At the HSE06 on r²SCAN geometries level, an O atom (bonded to 1 In, 1 Ga and 2 Zn; 2.84 Å from the defect) at an O vacancy (charge 0; the missing O was bonded to 3 In and 1 Ga; nearest metals In at 2.2 Å, Ga at 2.2 Å, In at 2.4 Å, In at 2.8 Å and In at 3.0 Å) in low-density a-InGaZnO4 (ρ = 5.53 g/cm³) (remark: such values missed their lab check; a learned potential made the glass) shows a ¹⁷O QCC (C_Q) of 2.51 MHz.